When the neutral N vacancy in TiNbN2 [I41/amd] (supercell of 32 atoms) is calculated with WC, the DOS near EF (about ±0.4 eV) is 0.467 states/eV per atom.

We ran DFT (PBE) on a neutral C interstitial in La3Si3Sb [P-6m2] (28-atom cell) and found that its DOS near EF (about ±0.4 eV) is 0.469 states/eV per atom.

We ran DFT (PBEsol) on Hf5CN4 [R-3m] (remark: doubtful) and found that its DOS near EF (about ±0.4 eV) is 0.256 states/eV per atom.

We ran DFT (PBE) on a neutral Si vacancy (site 1 of 4) in Si2CGe [P3m1] (32-atom cell) and found that its DOS near EF (about ±0.4 eV) is 0.189 states/eV per atom.

We ran DFT (PBE) on Al4As3P [Pm-3m] and found that its DOS near EF (about ±0.4 eV) is 0.364 states/eV per atom, its polycrystalline shear modulus in the Voigt-Reuss-Hill approximation is 34.92 GPa, its VRH Young's modulus is 92.21 GPa, its E_mix (ref. AlAs and AlP, both Fm-3m) is 15.25 meV/atom, its polycrystalline Poisson's ratio ν (Hill average) is 0.320 and its polycrystalline P-wave velocity is 5.633 km s⁻¹.

When neutral interstitial N in ε-dititanium nitride [P42/mnm] (supercell of 24 atoms) is calculated with r2SCAN meta-GGA, the DOS near EF (about ±0.4 eV) is 0.436 states/eV per atom.

We ran DFT-LDA on alpha-tungsten silicide (-3.6% biaxial strain in the (001) plane) and found that its DOS near EF (about ±0.4 eV) is 0.149 states/eV per atom.

When Pt2Se3Te [P-3m1] is calculated with rev-vdW-DF2, the DOS near EF (about ±0.4 eV) is 0.317 states/eV per atom.

We ran DFT (PBEsol) on a neutral Sb antisite on the Na site (site 2 of 2) in Na6HgSb [P-6m2] (supercell of 24 atoms) and found that its DOS near EF (about ±0.4 eV) is 0.308 states/eV per atom.

We ran r2SCAN meta-GGA on C incorporated on the N sublattice (next to 6 Zr) in HfZr5N6 [C2/m] (16.7% C-doped) and found that its DOS near EF (about ±0.4 eV) is 0.289 states/eV per atom.

When Nb2InC MAX phase [P63/mmc] is calculated with r2SCAN meta-GGA, the DOS near EF (about ±0.4 eV) is 0.432 states/eV per atom.

When a neutral P antisite on the C site in Nb2CP [P63/mmc] (supercell of 32 atoms) is calculated with DFT (PBEsol), the DOS near EF (about ±0.4 eV) is 0.362 states/eV per atom.

We ran r2SCAN meta-GGA on the neutral Al vacancy in AlBSb2 [R3m] (supercell of 28 atoms) and found that its DOS near EF (about ±0.4 eV) is 0.184 states/eV per atom.

When As incorporated on the N sublattice in NbW2CN2 [P-6m2] (sublattice concentration 1/8) is calculated with rev-vdW-DF2, the DOS near EF (about ±0.4 eV) is 0.278 states/eV per atom.

When Cd incorporated on the Mg sublattice (site 3 of 3) in Mg5Al3 [C2] (10% Cd-doped) is calculated with DFT-LDA (remark: doubtful: the k-mesh, or the interpolation on it, may be too coarse), the DOS near EF (about ±0.4 eV) is 0.382 states/eV per atom.

We ran DFT (PBEsol) on the neutral Ge vacancy in SnGe [P63mc] (supercell of 36 atoms) and found that its DOS near EF (about ±0.4 eV) is 0.196 states/eV per atom.